First-principles data

crystal & symmetry & case & functional & remark & formation energy E$_{f}$ [eV] \\
\hline
monoclinic Ti$_{3}$Co$_{2}$Pd$_{2}$As$_{4}$ & Pm, No. 6 & Vac$_\text{Pd}^{×}$ defect (10-fold site), 33-atom supercell, elemental reference states & PET-OMat-S (machine-learned potential) & - & 0.88 \\
CrHg5O6 & C2/c & neutral O vacancy (site 3 of 3), 24-atom cell, from the pure elements & WC & - & 1.52 \\
Li2SrSiO4 & I-42m & neutral Li vacancy, 32-atom cell, from the pure elements & r²SCAN-L & doubtful: it includes the strain energy of another functional's geometry & 4.41 \\
rhombohedral MgZnGa$_{4}$O$_{8}$ & R3m, No. 160 & Vac$_\text{O}^{×}$ defect (next to 3 Ga and 1 Mg), 28-atom supercell, elemental reference states & r²SCAN+rVV10 & - & 5.36 \\